First-principles data

1. gaseous V(SH)2⁻, quintet, anion of: bis(sulfanyl)vanadium: ωB97M-V//ωB97X-D3(BJ) (remark: the triplet is spin-contaminated, so the true gap may differ much) electronic energy of the triplet relative to the quintet 0.30 eV
2. gaseous Ru(OMe)2, name: dimethoxoruthenium: ωB97M-V//ωB97X-D3(BJ) electronic energy of the triplet relative to the quintet 0.35 eV